Calculated properties

Crystal & Space group & Theory & Formation energy [eV/atom] \\
\hline
HgCd$_{3}$S$_{4}$ & Amm2, #38 & PET-MAD-S 1.6+D3(BJ) (machine-learned potential) & -0.71 \\